DFT results

HSE06 on r2SCAN geometries predicts that an O atom (bonded to 2 In and 2 Zn at 1.92 to 2.17 Å) in non-crystalline InGaZnO4 (defect-free quenched configuration #4) (remark: such values missed their lab check; a learned potential made the glass) has a quadrupole coupling C_Q of ¹⁷O of 0.86 MHz.